Computed values

PBEsol+D3 gives a neutral vacancy on the Ga sublattice (next to 3 As and 1 P) in ordered GaP0.6As0.4 [Imm2] (50-atom cell) (remark: doubtful: the moment doesn't fit the electron count, so bands are partly filled on this k-mesh) a net spin moment of the cell of 0.645 μB and a largest spin moment on one atom of 0.122 μB. DFT-PBEsol predicts that Ba2N(11-20) [R-3m] (9.9 Å film) has a surface energy of 0.4 J/m2. HSE12s gives the (10-10) surface of Cd6S2Se3Te [P31m] (12.9 Å film) an ionization energy of 6.3 eV. DFT-PBEsol predicts that Y2AgGe2 [P4/mbm] has a density of states within about 0.4 eV of the Fermi level of 0.455 states/eV per atom. DFT-PBEsol gives AlCa2Sr [P4mm] (remark: without LO-TO splitting) a top optical phonon of 207 cm-1. HISS gives ordered Ga0.5Al0.5As0.5Sb0.5(010) [Pmm2] (6.3 Å film) an electron affinity of 4.7 eV. DFT (r2SCAN) predicts that neutral Sb on the Pd site (site 2 of 3) in Pd4Sr3Sb4 [Pmmm] (33-atom cell) has a density of states within about 0.4 eV of the Fermi level of 0.352 states/eV per atom. hybrid DFT (HSE06) gives ZnAgAsO4(100) [I-4] (7.5 Å film) a surface energy of 0.6 J/m2. HISS gives Ga3InN3As(010) [Cm] (5.2 Å film) an electron affinity of 4.2 eV. DFT-PBEsol predicts that PdSr2Ba [Cmcm] has a lowest optical phonon at the zone centre (negative if imaginary) of 34.27 cm⁻¹. PET-OMat-S (machine-learned potential) predicts that a substitutional Cu impurity at the Pd site (6-fold site) in TlPd2Se3 [P-3m1] (1 in 12) has a substitution energy of 1.0 eV. DFT-PBEsol gives a substitutional La impurity at the Pu site in PuCl3 [P63/m] (1 in 6) a net spin moment of the cell of 25 μB and a largest spin moment on one atom of 4.741 μB.